DFT results

Crystal  Symmetry  Case  Theory  Ionization energy I from DFT-HSE06 [eV]  E_vac − EC (HSE06) [eV]
TlLaO2  P-3m1  (0001) face  HSE06, with the vacuum from r2SCAN  5.15  2.36